First-principles data

monoclinic NaZnZr2F11 (C2/m, monoclinic), mobile holes (h⁺) by HSE06 + SOC -> S at carrier concentration 1e+18 cm⁻³ and T = 900 K 803 μV K⁻¹, S at carrier concentration 1e+19 cm⁻³ and T = 900 K 604 μV K⁻¹, S at carrier concentration 1e+20 cm⁻³ and T = 900 K 406 μV K⁻¹, S at carrier concentration 1e+21 cm⁻³ and T = 900 K 208 μV K⁻¹
tetragonal K3PdH5 (P4/mbm, tetragonal), mobile holes (h⁺) by r²SCAN + SOC -> S at carrier concentration 1e+18 cm⁻³ and T = 600 K 672 μV K⁻¹, S at carrier concentration 1e+19 cm⁻³ and T = 600 K 474 μV K⁻¹, S at carrier concentration 1e+20 cm⁻³ and T = 600 K 280 μV K⁻¹, S at carrier concentration 1e+21 cm⁻³ and T = 600 K 115 μV K⁻¹
tetragonal MgAl2Se4 (I-42m, tetragonal) by r²SCAN+rVV10 and r²SCAN (remark: signs depend on the cell's orientation) -> piezoelectric modulus d14 -6.9 pC/N, piezoelectric modulus d36 -3.9 pC/N
orthorhombic CaB3O5(OH) (Pna21, orthorhombic) by r2SCAN (remark: signs depend on the cell's orientation) -> piezo constant e15 0.27 C m⁻², piezo constant e24 -0.01 C m⁻², piezo constant e31 0.17 C m⁻², piezo constant e32 0.07 C m⁻², piezo constant e33 0.84 C m⁻²
monoclinic NbOI3 (C2, monoclinic) by r²SCAN and r²SCAN+rVV10 -> frequency of the highest polar LO mode 727 1/cm
monoclinic PtSe4 (P21/c, monoclinic), absolute temperature 600 K by r²SCAN+rVV10 -> median mean free path (MFP) of heat-conducting phonons 29 nm, median speed of heat-carrying phonons 2.0 km s⁻¹, median lifetime of heat-carrying phonons 12 ps
tetragonal PdB2O4 (I-42d, tetragonal) by r2SCAN -> ε(0) 6
monoclinic CaMnTi(PO4)3 (Cc, monoclinic) by r²SCAN+U -> high-frequency edge of the phonon DOS 1242 1/cm, frequency of the uppermost LO branch as q → 0 1242 1/cm, mean vibrational frequency 485 1/cm, Debye temperature from the mean phonon frequency 930 K, largest phonon DOS gap 230 1/cm, ZPVE 90.1 meV per atom
tetragonal BaSi2As2 (P42mc, tetragonal) by r²SCAN+rVV10 -> energy above hull (E_hull) 1 meV per atom, atomisation energy per atom 4.26 eV per atom, density 4.57 g cm⁻³
rhombohedral CaBi2FeO6 (R3, rhombohedral) by r²SCAN+U and HSE06 -> wavenumber of the most intense infrared band 283 1/cm, intensity of the strongest infrared line 3253 km/mol, sum of infrared (IR) band intensities 10561 km/mol, frequency of the highest polar LO mode 565 1/cm
BaHfN2 (P4/nmm), at 600 K by r2SCAN -> lattice contribution to the thermal conductivity along a within one grain of size 100 nm 3.2 W/m-K, b-axis κph within one 100 nm crystallite 3.2 W/m-K, c-axis κph within one 100 nm crystallite 1.9 W/m-K
tetragonal Cu9SbAs2S12 (I-42m, tetragonal), negative charge carriers (e⁻) by HSE06 + SOC -> S at carrier concentration 1e+18 cm⁻³ and T = 900 K -64 μV K⁻¹, S at carrier concentration 1e+19 cm⁻³ and T = 900 K -328 μV K⁻¹, S at carrier concentration 1e+20 cm⁻³ and T = 900 K -231 μV K⁻¹, S at carrier concentration 1e+21 cm⁻³ and T = 900 K -92 μV K⁻¹
NdScO3 (Pnma), holes by r²SCAN + SOC -> S at carrier concentration 1e+18 cm⁻³ and T = 600 K 800 μV K⁻¹, S at carrier concentration 1e+19 cm⁻³ and T = 600 K 602 μV K⁻¹, S at carrier concentration 1e+20 cm⁻³ and T = 600 K 405 μV K⁻¹, S at carrier concentration 1e+21 cm⁻³ and T = 600 K 214 μV K⁻¹
rhombohedral Na3MoO3F3 (R3, rhombohedral), negative charge carriers (e⁻) by r²SCAN + SOC -> S at carrier concentration 1e+18 cm⁻³ and T = 900 K -772 μV K⁻¹, S at carrier concentration 1e+19 cm⁻³ and T = 900 K -574 μV K⁻¹, S at carrier concentration 1e+20 cm⁻³ and T = 900 K -376 μV K⁻¹, S at carrier concentration 1e+21 cm⁻³ and T = 900 K -180 μV K⁻¹
hexagonal Cs2NaAu3(CN)6 (P63/mmc, hexagonal) by r2SCAN -> average vibrational frequency of the cesium atoms 50 1/cm, average vibrational frequency of the sodium atoms 184 1/cm, average vibrational frequency of the gold atoms 71 1/cm, average vibrational frequency of the carbon atoms 698 1/cm, average vibrational frequency of the nitrogen atoms 518 1/cm
monoclinic Li(H2SeO3)(HSeO3) (Pc, monoclinic) by r2SCAN (remark: signs depend on the cell's orientation) -> piezoelectric modulus d11 -3.7 pC/N, piezoelectric modulus d12 1.4 pC/N, piezoelectric modulus d13 -4.3 pC/N, piezoelectric modulus d15 6.1 pC/N, piezoelectric modulus d24 -1.8 pC/N, piezoelectric modulus d26 1.7 pC/N